Simulation summary

We ran B3LYP-D4/C-PCM with no outer waters on [Ge(C3H2O4)2(OH)(H2O)]− in water (octahedral, singlet, ligand bound by 4 carboxyl O; ligand, in any protonation state: malonate) and found that its smallest bond length r(Ge–O) to a ligand carboxyl group is 1.893 Å, its length of the longest germanium–carboxyl oxygen bond is 1.912 Å, its Ge–O distance to the hydroxido ligand is 1.809 Å and its Ge–O(H2O) bond length is 2.064 Å.